{"compound": "initially bare Au(111), after adsorbing 27.5 O per nm²", "system": "reaction O(g) → O(surface), 0.87 nm² cell", "method": "r²SCAN+rVV10", "remark": "this method missed its lab check; a rebuilt layer, which a real surface needn't reach", "mean energy change of the reaction on going from zero to this coverage [eV]": -2.97}
{"compound": "fluorinated monoclinic ZrO₂(001), with 7.5 bridging F per nm², after replacing 5.6 O per nm² by 2 F each", "system": "reaction O(surface) + F2(g) → 2 F(surface) + 1/2 O2(g), 1.07 nm² cell", "method": "RPBE//r²SCAN+rVV10", "remark": "not checked against measurements", "mean energy change of the reaction on going from zero to this coverage [eV]": -3.93}
{"compound": "Mo(100) slab, initially bare, with Br surface coverage of 1.3 atoms per square nanometre", "system": "reaction 1/2 Br2(g) → Br(surface), 0.79 nm² cell", "method": "RPBE//r²SCAN+rVV10", "remark": "r2SCAN+rVV10 missed its lab check; a rebuilt layer, which a real surface needn't reach; r2SCAN+rVV10's magnetism here may be an artefact", "mean energy change of the reaction on going from zero to this coverage [eV]": -2.52}
{"compound": "Ir(100) slab, initially bare, with S surface coverage of 10.2 atoms per square nanometre", "system": "reaction 1/2 S2(g) → S(surface), 1.18 nm² cell", "method": "rev-vdW-DF2//r²SCAN+rVV10", "remark": "r2SCAN+rVV10 missed its lab check", "mean energy change of the reaction on going from zero to this coverage [eV]": -2.44, "incremental reaction energy, averaged from 6.8 per nm² up to this coverage [eV]": -0.66}
{"compound": "initially clean rutile SnO₂(110) with 1.6 O atoms per nm² each replaced by 2 F atoms", "system": "reaction O(surface) + F2(g) → 2 F(surface) + 1/2 O2(g), 1.29 nm² cell", "method": "RPBE//r²SCAN+rVV10", "remark": "not checked against measurements; sensitive to the slab's thickness", "mean energy change of the reaction on going from zero to this coverage [eV]": -4.58}
{"compound": "initially bare amorphous InGaZnO4, after replacing 7.7 O per nm² by S", "system": "reaction O(surface) + H2S(g) → S(surface) + H2O(g), 1.16 nm² cell", "method": "rev-vdW-DF2//r²SCAN+rVV10", "remark": "not checked against measurements; a rebuilt layer, which a real surface needn't reach; one patch of a glass that a learned potential made; the slab may be too thin", "mean energy change of the reaction on going from zero to this coverage [eV]": -1.00, "incremental reaction energy, averaged from 6.0 per nm² up to this coverage [eV]": -0.90}
{"compound": "AlN(0001) with 75% of the surface Al atoms terminated by NH₂ and 25% by NH₃, after adsorption of 6.0 HCl/nm²", "system": "reaction HCl(g) → HCl(surface, split or whole), 1.00 nm² cell", "method": "HSE06//r²SCAN+rVV10", "remark": "not checked against measurements; the polar slab has an unscreened field", "mean energy change of the reaction on going from zero to this coverage [eV]": -1.21, "incremental reaction energy, averaged from 4.0 per nm² up to this coverage [eV]": -1.31}
{"compound": "initially unpassivated cubic TaN(100) with hydrogen adsorbed to an areal density of 1.3 atoms/nm²", "system": "reaction H(g) → H(surface), 0.77 nm² cell", "method": "rev-vdW-DF2//r²SCAN+rVV10", "remark": "not checked against measurements; the starting surface has a lower form", "mean energy change of the reaction on going from zero to this coverage [eV]": -2.77}
{"compound": "F/Si(111), coverage 15.6 F nm⁻², adsorbed on the clean 2×2 adatom/rest-atom reconstruction", "system": "reaction 1/2 F2(g) → F(surface), 1.53 nm² cell", "method": "r²SCAN+rVV10", "remark": "this method missed its lab check on metals; a rebuilt layer, which a real surface needn't reach", "mean energy change of the reaction on going from zero to this coverage [eV]": -4.46, "incremental reaction energy, averaged from 11.7 per nm² up to this coverage [eV]": -3.76}
{"compound": "rearranged form of fluorinated hexagonal La2O3(0001), with F, after replacing 2.5 O per nm² by 2 F each", "system": "reaction O(surface) + F2(g) → 2 F(surface) + 1/2 O2(g), 1.20 nm² cell", "method": "rev-vdW-DF2//r²SCAN+rVV10", "remark": "not checked against measurements; a rebuilt layer, which a real surface needn't reach", "mean energy change of the reaction on going from zero to this coverage [eV]": -5.05}
{"compound": "hydroxylated tetragonal SrTiO₃(001) (SrO termination, reconstructed) with Sr-Sr bridging OH and lattice OH, after replacing 6.6 OH per nm² with F", "system": "reaction OH(surface) + HF(g) → F(surface) + H2O(g), 1.21 nm² cell", "method": "RPBE//r²SCAN+rVV10", "remark": "not checked against measurements", "mean energy change of the reaction on going from zero to this coverage [eV]": -0.74, "incremental reaction energy, averaged from 5.0 per nm² up to this coverage [eV]": -0.69}
{"compound": "partially Br-substituted Ge(100)-(2×1):H (one H per dimer atom, 6.3 H nm⁻² exchanged for Br)", "system": "reaction H(surface) + HBr(g) → Br(surface) + H2(g), 1.28 nm² cell", "method": "rev-vdW-DF2//r²SCAN+rVV10", "remark": "r2SCAN+rVV10 missed its lab check on metals", "mean energy change of the reaction on going from zero to this coverage [eV]": -0.82, "incremental reaction energy, averaged from 4.7 per nm² up to this coverage [eV]": -0.74}
{"compound": "Rh(111) slab, initially bare, with I surface coverage of 8.0 atoms per square nanometre", "system": "reaction 1/2 I2(g) → I(surface), 0.75 nm² cell", "method": "r²SCAN+rVV10", "remark": "this method missed its lab check; r2SCAN+rVV10's magnetism here may be an artefact", "mean energy change of the reaction on going from zero to this coverage [eV]": -1.64, "incremental reaction energy, averaged from 5.4 per nm² up to this coverage [eV]": -0.02}
{"compound": "initially bare bixbyite Y2O3(111), after replacing 4.6 O per nm² by 2 Br each", "system": "reaction O(surface) + Br2(g) → 2 Br(surface) + 1/2 O2(g), 1.94 nm² cell", "method": "HSE06//r²SCAN+rVV10", "remark": "not checked against measurements; a rebuilt layer, which a real surface needn't reach", "mean energy change of the reaction on going from zero to this coverage [eV]": -0.72}
{"compound": "Ag(100) slab, initially bare, with F surface coverage of 3.0 atoms per square nanometre", "system": "reaction 1/2 F2(g) → F(surface), 1.33 nm² cell", "method": "rev-vdW-DF2//r²SCAN+rVV10", "remark": "r2SCAN+rVV10 missed its lab check", "mean energy change of the reaction on going from zero to this coverage [eV]": -2.65, "incremental reaction energy, averaged from 0.8 per nm² up to this coverage [eV]": -2.65}
{"compound": "diamond(100)-(2×1), with one H on each dimer atom, after replacing 4.0 H per nm² by Cl", "system": "reaction H(surface) + HCl(g) → Cl(surface) + H2(g), 1.01 nm² cell", "method": "HSE06//r²SCAN+rVV10", "remark": "r2SCAN+rVV10 missed its lab check on metals", "mean energy change of the reaction on going from zero to this coverage [eV]": 0.90, "incremental reaction energy, averaged from 1.0 per nm² up to this coverage [eV]": 0.91}
{"compound": "hydroxylated MgO(111), with 13.1 bridging OH per nm², after replacing 13.1 OH per nm² by Cl", "system": "reaction OH(surface) + HCl(g) → Cl(surface) + H2O(g), 0.92 nm² cell", "method": "HSE06//r²SCAN+rVV10", "remark": "not checked against measurements; a rebuilt layer, which a real surface needn't reach", "incremental reaction energy, averaged from 9.8 per nm² up to this coverage [eV]": 0.31}
{"compound": "Nb(110) slab, initially bare, with H surface coverage of 3.3 atoms per square nanometre", "system": "reaction 1/2 H2(g) → H(surface), 0.92 nm² cell", "method": "r²SCAN+rVV10", "remark": "this method missed its lab check", "mean energy change of the reaction on going from zero to this coverage [eV]": -1.10, "incremental reaction energy, averaged from 1.1 per nm² up to this coverage [eV]": -1.11}
{"compound": "clean (001) surface of anatase TiO₂ with 3.1 O nm⁻² exchanged for F at a ratio of 2 F per O", "system": "reaction O(surface) + 2 HF(g) → 2 F(surface) + H2O(g), 1.28 nm² cell", "method": "(RPA+rSE)@PBEsol//r²SCAN+rVV10", "remark": "not checked against measurements; rSE may overbind here; the starting surface has a lower form", "mean energy change of the reaction on going from zero to this coverage [eV]": -2.36}
{"compound": "initially clean InP(110) after adsorption of 8.2 O atoms per nm²", "system": "reaction H2O(g) → O(surface) + H2(g), 1.47 nm² cell", "method": "r²SCAN+rVV10", "remark": "this method missed its lab check on metals; a rebuilt layer, which a real surface needn't reach", "mean energy change of the reaction on going from zero to this coverage [eV]": -0.62}
{"compound": "Br-for-NH₂ exchanged GaN(10-10) at 4.1 per nm², with one NH₂ on each top Ga and one H on each top N before the exchange", "system": "reaction NH2(surface) + HBr(g) → Br(surface) + NH3(g), 0.99 nm² cell", "method": "RPBE//r²SCAN+rVV10", "remark": "not checked against measurements", "mean energy change of the reaction on going from zero to this coverage [eV]": -0.97, "incremental reaction energy, averaged from 2.0 per nm² up to this coverage [eV]": -0.86}
{"compound": "initially bare Al(100), after adsorbing 0.8 S per nm²", "system": "reaction 1/2 S2(g) → S(surface), 1.27 nm² cell", "method": "rev-vdW-DF2//r²SCAN+rVV10", "remark": "r2SCAN+rVV10 missed its lab check", "mean energy change of the reaction on going from zero to this coverage [eV]": -2.47}
{"compound": "clean Si₀.₅Ge₀.₅(100)-p(2×2) with asymmetric dimers after uptake of 6.5 HF/nm²", "system": "reaction HF(g) → HF(surface, split or whole), 1.23 nm² cell", "method": "HSE06//r²SCAN+rVV10", "remark": "r2SCAN+rVV10 missed its lab check on metals; a rebuilt layer, which a real surface needn't reach; one random arrangement of the alloy", "mean energy change of the reaction on going from zero to this coverage [eV]": -2.00, "incremental reaction energy, averaged from 4.9 per nm² up to this coverage [eV]": -1.38}
{"compound": "rearranged form of bare C54-TiSi2(001), after adsorbing 5.1 Br per nm²", "system": "reaction HBr(g) → Br(surface) + 1/2 H2(g), 1.57 nm² cell", "method": "RPBE//r²SCAN+rVV10", "remark": "not checked against measurements; a rebuilt layer, which a real surface needn't reach", "mean energy change of the reaction on going from zero to this coverage [eV]": -1.49}
{"compound": "initially clean NbN(100) after adsorption of 20.6 H atoms per nm²", "system": "reaction 1/2 H2(g) → H(surface), 0.78 nm² cell", "method": "r²SCAN+rVV10", "remark": "not checked against measurements; a rebuilt layer, which a real surface needn't reach", "mean energy change of the reaction on going from zero to this coverage [eV]": -0.16, "incremental reaction energy, averaged from 15.5 per nm² up to this coverage [eV]": -0.21}
{"compound": "initially bare GaAs(110), after adsorbing 22.2 F per nm²", "system": "reaction F(g) → F(surface), 1.35 nm² cell", "method": "rev-vdW-DF2//r²SCAN+rVV10", "remark": "r2SCAN+rVV10 missed its lab check on metals; a rebuilt layer, which a real surface needn't reach", "mean energy change of the reaction on going from zero to this coverage [eV]": -4.38}
{"compound": "Co(0001) slab, initially bare, with H surface coverage of 28.5 atoms per square nanometre", "system": "reaction 1/2 H2(g) → H(surface), 0.63 nm² cell", "method": "r²SCAN+rVV10", "remark": "this method missed its lab check; a lower structure may exist", "mean energy change of the reaction on going from zero to this coverage [eV]": -0.29, "incremental reaction energy, averaged from 19.0 per nm² up to this coverage [eV]": 0.16}
{"compound": "Cu(100) slab, initially bare, with F surface coverage of 7.9 atoms per square nanometre", "system": "reaction 1/2 F2(g) → F(surface), 1.01 nm² cell", "method": "rev-vdW-DF2//r²SCAN+rVV10", "remark": "r2SCAN+rVV10 missed its lab check", "mean energy change of the reaction on going from zero to this coverage [eV]": -2.90, "incremental reaction energy, averaged from 3.9 per nm² up to this coverage [eV]": -2.85}
{"compound": "initially bare rutile GeO2(110), after adsorbing 3.7 HBr per nm²", "system": "reaction HBr(g) → HBr(surface, split or whole), 1.07 nm² cell", "method": "HSE06//r²SCAN+rVV10", "remark": "not checked against measurements; sensitive to the slab's thickness", "mean energy change of the reaction on going from zero to this coverage [eV]": -1.28, "incremental reaction energy, averaged from 2.8 per nm² up to this coverage [eV]": -0.59}
{"compound": "W(100) slab, initially bare, with F surface coverage of 2.5 atoms per square nanometre", "system": "reaction F(g) → F(surface), 0.80 nm² cell", "method": "rev-vdW-DF2//r²SCAN+rVV10", "remark": "r2SCAN+rVV10 missed its lab check; r2SCAN+rVV10's magnetism here may be an artefact", "mean energy change of the reaction on going from zero to this coverage [eV]": -5.67}
{"compound": "rearranged form of fluorinated β-Ga2O3(010), with terminal F and bridging F, after replacing 2.2 O per nm² by 2 F each", "system": "reaction O(surface) + 2 HF(g) → 2 F(surface) + H2O(g), 1.37 nm² cell", "method": "r²SCAN+rVV10", "remark": "not checked against measurements; a rebuilt layer, which a real surface needn't reach", "mean energy change of the reaction on going from zero to this coverage [eV]": -0.94}
{"compound": "OH-terminated a-Al₂O₃ (rearranged) after substitution of F for 1.8 OH per nm²", "system": "reaction OH(surface) + HF(g) → F(surface) + H2O(g), 1.11 nm² cell", "method": "RPBE//r²SCAN+rVV10", "remark": "not checked against measurements; a lower structure may exist; one patch of a glass that a learned potential made", "incremental reaction energy, averaged from 0.9 per nm² up to this coverage [eV]": -0.30}